Simulation summary

Ta2NbAu2 (I4/mmm) by r2SCAN => unscreened free-carrier plasma energy ħω_p 4.10 eV, smallest principal value of unscreened ħω_p 3.34 eV, lowest plasmon energy 15.88 eV, solar absorptance α_s (opaque) 45 %, luminous transmittance T_lum for a 10 nm thin film 19 %, width of the hyperbolic frequency range 0.00 eV
ZrNb₅ (No. 65) by r2SCAN => unscreened free-carrier plasma energy ħω_p 6.36 eV, smallest principal value of unscreened ħω_p 5.25 eV, lowest plasmon energy 10.34 eV, localised surface plasmon Q factor (−ε_1/ε_2) for 633 nm light 0.32, solar absorptance α_s (opaque) 31 %, luminous transmittance T_lum for a 10 nm thin film 25 %
MgCuAl₄ (No. 63) by r2SCAN => unscreened free-carrier plasma energy ħω_p 6.08 eV, smallest principal value of unscreened ħω_p 4.93 eV, lowest plasmon energy 14.98 eV, localised surface plasmon Q factor (−ε_1/ε_2) for 633 nm light 0.42, solar absorptance α_s (opaque) 24 %, luminous transmittance T_lum for a 10 nm thin film 9 %
Nb₃InB₂ (No. 194) by r2SCAN => unscreened free-carrier plasma energy ħω_p 2.76 eV, smallest principal value of unscreened ħω_p 2.53 eV, lowest plasmon energy 19.17 eV, solar absorptance α_s (opaque) 48 %, luminous transmittance T_lum for a 10 nm thin film 24 %, width of the hyperbolic frequency range 0.00 eV
Sr₂PdIn₇ (No. 115) by r2SCAN => unscreened free-carrier plasma energy ħω_p 4.41 eV, smallest principal value of unscreened ħω_p 3.28 eV, lowest plasmon energy 10.89 eV, localised surface plasmon Q factor (−ε_1/ε_2) for 633 nm light 0.17, solar absorptance α_s (opaque) 38 %, luminous transmittance T_lum for a 10 nm thin film 19 %
YIrAl4 (Cmcm) by r2SCAN => unscreened free-carrier plasma energy ħω_p 4.48 eV, smallest principal value of unscreened ħω_p 2.69 eV, lowest plasmon energy 16.31 eV, localised surface plasmon Q factor (−ε_1/ε_2) for 633 nm light 0.19, solar absorptance α_s (opaque) 39 %, luminous transmittance T_lum for a 10 nm thin film 23 %
HfRh₃Zn₂ (No. 164) by r2SCAN => unscreened free-carrier plasma energy ħω_p 4.11 eV, smallest principal value of unscreened ħω_p 3.59 eV, lowest plasmon energy 14.38 eV, solar absorptance α_s (opaque) 45 %, luminous transmittance T_lum for a 10 nm thin film 24 %, width of the hyperbolic frequency range 0.00 eV
Zr₂Au₃Al₂ (No. 12) by r2SCAN => unscreened free-carrier plasma energy ħω_p 2.73 eV, smallest principal value of unscreened ħω_p 1.89 eV, lowest plasmon energy 13.78 eV, solar absorptance α_s (opaque) 44 %, luminous transmittance T_lum for a 10 nm thin film 20 %, width of the hyperbolic frequency range 0.00 eV
Mn2IrGa (P4/mmm) by r2SCAN => unscreened free-carrier plasma energy ħω_p 4.21 eV, smallest principal value of unscreened ħω_p 3.68 eV, lowest plasmon energy 16.35 eV, solar absorptance α_s (opaque) 43 %, luminous transmittance T_lum for a 10 nm thin film 22 %, width of the hyperbolic frequency range 0.00 eV
Ba2Mg3In4Al (P-4m2) by r2SCAN => unscreened free-carrier plasma energy ħω_p 4.16 eV, smallest principal value of unscreened ħω_p 2.43 eV, lowest plasmon energy 10.49 eV, solar absorptance α_s (opaque) 41 %, luminous transmittance T_lum for a 10 nm thin film 21 %, width of the hyperbolic frequency range 0.00 eV
Sc₂TaRu₃ (No. 65) by r2SCAN => unscreened free-carrier plasma energy ħω_p 5.17 eV, smallest principal value of unscreened ħω_p 4.97 eV, lowest plasmon energy 12.61 eV, solar absorptance α_s (opaque) 47 %, luminous transmittance T_lum for a 10 nm thin film 21 %, width of the hyperbolic frequency range 0.00 eV
La₂ThRe₂N₆ (No. 139) by r2SCAN => unscreened free-carrier plasma energy ħω_p 4.63 eV, smallest principal value of unscreened ħω_p 1.09 eV, lowest plasmon energy 14.29 eV, solar absorptance α_s (opaque) 54 %, luminous transmittance T_lum for a 10 nm thin film 58 %, width of the hyperbolic frequency range 0.76 eV
HfZrCoNi (No. 216) by r2SCAN => unscreened free-carrier plasma energy ħω_p 4.40 eV, lowest plasmon energy 16.55 eV, solar absorptance α_s (opaque) 44 %, luminous transmittance T_lum for a 10 nm thin film 30 %, average interband ε₂ between 800 and 2500 nm 33
L12 LaPd3 (Pm-3m) by r2SCAN => unscreened free-carrier plasma energy ħω_p 4.61 eV, lowest plasmon energy 1.08 eV, interband transition threshold 1.67 eV, spectral width of the transmission window above the plasmon 0.59 eV, solar absorptance α_s (opaque) 53 %, luminous transmittance T_lum for a 10 nm thin film 17 %
NiRu₃P₄ (No. 6) by r2SCAN => unscreened free-carrier plasma energy ħω_p 2.95 eV, smallest principal value of unscreened ħω_p 2.37 eV, lowest plasmon energy 22.36 eV, solar absorptance α_s (opaque) 51 %, luminous transmittance T_lum for a 10 nm thin film 25 %, width of the hyperbolic frequency range 0.00 eV
Sc₂MgAl (No. 123) by r2SCAN => unscreened free-carrier plasma energy ħω_p 3.36 eV, lowest plasmon energy 13.15 eV, localised surface plasmon Q factor (−ε_1/ε_2) for 633 nm light 0.18, solar absorptance α_s (opaque) 41 %, luminous transmittance T_lum for a 10 nm thin film 23 %, width of the hyperbolic frequency range 0.00 eV